Computed values

When the reaction RuCl2(CO)* → RuCl(CO)* + Cl* on Al/Ru-terminated RuAl(110) is calculated with rev-vdW-DF2, the Ru-Cl distance in the transition state (breaking bond) is 3.19 Å, the magnitude of the transition state's imaginary frequency (rigid slab) is 45 cm-1, the net Bader charge on the adsorbate in the transition state is -2.14 e and the zero-point correction to the forward barrier is -0.01 eV.